Simulation summary

Crystal, Space group, Case, Functional, Remark, Result
hexagonal Lu-Pt-In compound Lu6PtIn2, P-62m, -, r2SCAN, -, density 10.49 g/cm³; mean distance to the nearest neighbour 3.049 Å; lattice constant a 8.473 Å; lattice constant c 3.755 Å; mean distance from the Pt site to its 6 nearest neighbours 2.826 Å
Ga7AlN8, Cm, at 8 GPa, r2SCAN, -, longest distance from Al to its first shell of neighbours 1.883 Å; change in volume -3.658 %
orthorhombic ordered Hf0.25Zr0.25Ti1.5Ge, Amm2, -, optB86b-vdW, -, density of states within about 0.4 eV of the Fermi level 0.982 states/eV per atom
monoclinic calcium ruthenium rhodium oxide Ca2RuRhO6, C2/m, -, PET-OMat-S (machine-learned potential), without LO-TO splitting, top optical phonon 627 cm⁻¹